With HSE06 on r2SCAN geometries, we obtain for an O atom (bonded to 1 In, 1 Ga and 1 Zn; 3.18 Å from the defect) at an O vacancy (charge 0; the missing O was bonded to 3 In and 1 Zn; nearest metals In at 1.3 Å, In at 2.1 Å, Zn at 2.2 Å, In at 2.9 Å and Ga at 3.0 Å) in amorphous InGaZnO4 (remark: such values missed their lab check; a learned potential made the glass) a quadrupole coupling C_Q of ¹⁷O of 4.92 MHz. With r2SCAN+rVV10, we obtain for an N atom (in C6H18HfN3; bonded to 2 C and Hf; accepting an H bond from O; one of 2 alike) of the adsorbed product of the step O-H* + Hf(NMe2)4 → O-Hf(NMe2)3* + HNMe2 on a-HfO2 (6.7 OH/nm²) (at a coverage of 0.84/nm²) (remark: one small patch, and a learned potential made the glass; the product may have lower forms) a shortest bond length N-C of 1.45 Å, a longest bond length N-C of 1.46 Å, a bond length N-Hf of 2.15 Å, a hydrogen-bond length from H to its acceptor (accepted from O) of 1.73 Å and a height above the adsorbate-free surface's top heavy atom of 0.7 Å. Calculations on a C atom (bonded to O and 2 C; one of 4 alike) of gaseous bis(acetylacetonato)nickel (Ni(acac)2) (isolated gas-phase molecule) with r2SCAN+rVV10 yield a bond length C-O of 1.27 Å, a shortest bond length C-C of 1.39 Å and a longest bond length C-C of 1.50 Å. Calculations on H⁻ production by DEA to gas-phase CaH2 with CaH as the neutral fragment with B2GP-PLYP-D3(BJ)//ωB97X-D3(BJ) (remark: not checked against measurements) yield a thermochemical threshold energy at 0 K of 1.89 eV. With RPBE ΔSCF on r2SCAN+rVV10 geometries, we obtain for an O atom (in C5MoO5; bonded to C; O-C 1.14 Å; one of 2 alike) of the adsorbed product of the step Mo(CO)6 → Mo(CO)5* + CO* on bare Pt(111) surface (at a coverage of 0.94/nm²) (remark: not checked against measurements; the program warned about the relaxation's electronic state; the product may have lower forms) a core-level O 1s binding-energy shift (relative to O bonded to C in gaseous hexacarbonylmolybdenum, after adding the adsorbate-free surface's work function) of -2.06 eV. Calculations on the reaction Si-N + H2 → Si-H + H-N of one molecule with one Si-N bond in non-crystalline SiOCN with 11 atom % H (represented by Si40O40N18C10H14) (one typical scissile bond of 1.73 Å, first coordination shell of the attacked Si: 2 O, 1 N, 1 C, of the leaving N: 3 Si at 116° and 118° from the bond) with r2SCAN+rVV10 (remark: barely checked against measurements; the glass is a bond-switching model; probably about 0.2 eV too low, to judge by coupled cluster on molecules; the attacked bond doesn't fully break) yield a transition-state energy (relative to the free gas and the empty glass) of 2.64 eV and an activation barrier (from the molecule's lowest state beside the bond) of 2.77 eV. With LAK on r2SCAN geometries, we obtain for an O atom (bonded to 1 Ga and 2 Zn; 3.04 Å from the defect) at interstitial H (charge +1; as a hydroxyl; nearest metals Zn at 2.2 Å, Zn at 2.4 Å, Ga at 2.4 Å, Zn at 2.5 Å and Zn at 2.5 Å) in amorphous In-Ga-Zn oxide (In:Ga:Zn = 1:3:2) (remark: such values missed their lab check; a learned potential made the glass) a quadrupole coupling C_Q of ¹⁷O of 5.18 MHz. Calculations on the gas-phase reaction SnMe3Et → SnMe2Et + Me with PBE0-D3(BJ) yield a bond dissociation enthalpy at 298 K of 283.4 kJ/mol and a reaction entropy at 298 K and 1 bar of 156 J/(mol K). Calculations on the gas-phase reaction ZrCl4(NMe3) → ZrCl4 + NMe3 with r2SCAN-D4//PBE0-D3(BJ) (remark: not checked against measurements) yield a bond dissociation enthalpy at 298 K of 90.6 kJ/mol. With HSE06-D3//r2SCAN+rVV10, we obtain for TaCl5-adsorbed hydroxylated bixbyite Y2O3 (111) surface, 3.1 bridging OH groups/nm² (adsorbed as the whole molecule, 0.52 per square nanometre) (remark: not checked against measurements; at best metastable, as a reacted form is lower in r2SCAN+rVV10; a bond of the surface opens) an adsorption energy (negative if bound) of -4.52 eV. With r2SCAN+rVV10, we obtain for a surface O atom (bonded to H and 3 Al; 2.6 Å below the surface's top heavy atom; one of 7 alike) of chlorinated α-Al2O3(0001), with 5.1 terminal Cl and 5.1 bridging OH per nm² a bond length O-H of 0.97 Å, a shortest bond length O-Al of 1.84 Å and a longest bond length O-Al of 2.11 Å. With detailed balance with unit sticking on RPBE//rev-vdW-DF2, we obtain for CH3NCH2 adsorbed on the (010) surface of ScSi with mixed Sc/Si termination (lattice parameters c < a < b) (remark: the same calculation in rev-vdW-DF2 missed its lab check on binding energies; the program warned about an electronic state) a log10 of the desorption rate constant in s⁻¹ (200 °C) of 5.5, a log10 of the desorption rate constant in s⁻¹ (300 °C) of 7.5 and a log10 of the desorption rate constant in s⁻¹ (400 °C) of 8.8. Calculations on an ordered monolayer of the alkyne C14H26 (Si-H* + R-C≡CH → Si-CH=CHR*, R = dodecyl) on Si(111), with one H on each top Si atom (3.91 molecules per nm², 2 per cell) with rev-vdW-DF2 (remark: not checked against measurements) yield a reaction energy per molecule (from the uncoated surface and the gas, negative if favourable) of -2.99 eV and a reaction energy per area (from the uncoated surface and the gas, negative if favourable) of -11.7 eV/nm². Calculations on a Ga atom (bonded to 4 O; 3.86 Å from the defect) at an O vacancy holding two H (charge +2; as one H on metal and a hydroxyl; the missing O was bonded to 4 Zn; nearest metals Zn at 2.1 Å, Zn at 2.2 Å, Zn at 2.3 Å, Zn at 2.8 Å and Zn at 3.7 Å) in amorphous Ga-Zn-O with Ga:Zn = 1:5 with HSE06 on r2SCAN geometries (remark: such values missed their lab check; a learned potential made the glass) yield a quadrupole coupling C_Q of ⁷¹Ga of -17.1 MHz. Calculations on (0001)-oriented wurtzite AlN between short-circuited (110)-oriented CoAl electrodes (idealized single-domain stack with sharp interfaces, film of 8 cation planes, its in-plane lattice imposed on CoAl (CsCl prototype)) with r2SCAN+rVV10 (remark: not checked against measurements) yield an out-of-plane electric field in the film (negative if it opposes the polarization) of 3.2 MV/cm. Calculations on Pt on Ru's site at the prismatic ⟨a⟩ edge dislocation in Ru [P63/mmc] (Burgers vector 1/3⟨11-20⟩, line along [0001], glide plane (1-100), one defect per 8.5 Å of line) with r2SCAN on PBEsol geometries (remark: this method missed its lab check in other metals) yield a binding energy to the dislocation (positive if they attract) of 0.57 eV. With scalar-relativistic r2SCAN, we obtain for an isolated neutral Xe–Lu atom pair (lowest state found, E_int/Vnn, with Vnn the nuclear repulsion energy) (remark: not checked against measurements) a screening function (2.6 Å apart) of 5.65e-05, a screening function (2.8 Å apart) of 3.2e-05, a screening function (3 Å apart) of 1.82e-05, a screening function (3.25 Å apart) of 8.81e-06, a screening function (3.5 Å apart) of 3.88e-06 and a screening function (3.75 Å apart) of 1.19e-06. With RPBE//rev-vdW-DF2, we obtain for atomic F adsorbed on Co(0001) (remark: the same calculation in rev-vdW-DF2 missed its lab check on binding energies) a harmonic free energy of adsorption at 10 Pa (200 °C) of -2.85 eV, a harmonic free energy of adsorption at 10 Pa (300 °C) of -2.64 eV and a harmonic free energy of adsorption at 10 Pa (400 °C) of -2.43 eV. Calculations on the gas-phase dissociation GaMe3(NH3)⁺ → GaMe3⁺ + NH3 with ωB97M-V//ωB97X-D3(BJ) (remark: not checked against measurements) yield a dissociation energy at 0 K of 1.42 eV. Calculations on Cr on W's site beside an adatom of H in free-standing monolayer 2H-WSe2 with HSE06 hybrid DFT (remark: the same atoms are lower as another defect; such values missed their lab check) yield a transition level above valence band (+1/0) of -0.11 eV, a transition level below conduction band (+1/0) of 2.19 eV, a transition level relative to the vacuum level (+1/0) of -5.58 eV, a transition level above valence band (0/-1) of 1.44 eV, a transition level below conduction band (0/-1) of 0.63 eV and a transition level relative to the vacuum level (0/-1) of -4.03 eV. Calculations on the reaction Hf(NEtMe)4 → C12H31HfN4* + H* (by C-H scission; Hf(NEtMe)4 = tetrakis(ethylmethylamido)hafnium) at a full inhibitor layer of ethanol (bound by EtOH → C2H5O* + ½ H2; 4.7 per nm²), less one molecule per cell, on pristine Cu(111) (surface cell area 1.48 nm², p = 10 Pa) with transition-state theory on r2SCAN+rVV10 (remark: not checked against measurements; a product has no bond to the surface, and might desorb; assumes that the H is carried off; with estimated vibrations) yield a log10 of the net rate per site in s⁻¹, ignoring competing reactions (150 °C) of -6.2, a log10 of the net rate per site in s⁻¹, ignoring competing reactions (250 °C) of -5.9 and a log10 of the net rate per site in s⁻¹, ignoring competing reactions (350 °C) of -5.6. Calculations on the oxidative addition reaction Ni(PF3)3 + NH3 → NiH(NH2)(PF3)3 in the gas phase with transition-state theory with Eckart tunneling on PW6B95-D3(BJ)//ωB97X-D3(BJ) (remark: the same calculation in ωB97M-V missed its lab check on rates; needs a change of spin, so may be far slower; may be far slower at low pressure; a path in another spin may be far faster) yield a log10 of the rate constant in cm³ molecule⁻¹ s⁻¹ (100 °C, triplet path, high-pressure limit) of -48.7, a log10 of the rate constant in cm³ molecule⁻¹ s⁻¹ (200 °C, triplet path, high-pressure limit) of -41.1, a log10 of the rate constant in cm³ molecule⁻¹ s⁻¹ (300 °C, triplet path, high-pressure limit) of -36.1 and a log10 of the rate constant in cm³ molecule⁻¹ s⁻¹ (400 °C, triplet path, high-pressure limit) of -32.5. Calculations on the Mo monomer on Ta(110) with a quarter of the first-layer atoms replaced by Ti with RPBE (remark: the same calculation in r2SCAN+rVV10 missed its lab check on metal adatoms; the added element's arrangement is assumed) yield an adsorption energy from the free atom (negative if bound) of -4.686 eV. Calculations on gaseous GeS (name: germanium monosulfide) with binary-encounter-Bethe (BEB) theory on Hartree-Fock orbitals with an ωB97M-V threshold (remark: not checked against measurements) yield a total electron-impact ionization cross section at 12 eV of 1.00 Å², a total electron-impact ionization cross section at 15 eV of 2.53 Å², a total electron-impact ionization cross section at 20 eV of 4.53 Å², a total electron-impact ionization cross section at 30 eV of 6.68 Å², a total electron-impact ionization cross section at 50 eV of 7.78 Å² and a total electron-impact ionization cross section at 70 eV of 7.60 Å².